DFT results

## baddeleyite-type hafnium oxide, In incorporated on the Hf sublattice (InHf), net spin moment: 2 μB for charge +1, 1 μB for charge 0
HSE06 results
remark: the same atoms are lower as another defect; the host also self-traps holes; such energies were too low in their lab check
vertical absorption energy for exciting a valence band electron to the defect at charge +1: 1.55 eV